Simulation summary

Calculations on the reaction of adsorbed Al(CH₃)₃F with adsorbed MoOF₃ to form adsorbed Al(CH₃)₂F and MoO(CH₃)F₃ on Mo(110) with harmonic transition-state theory on RPBE//rev-vdW-DF2 (remark: a pose with a barely broken bond is lower; only an estimate, as no saddle converged; further bonds break past the saddle) yield a log10 of the reverse reaction rate per site in s⁻¹ at unit coverages and 300 °C of 3.4.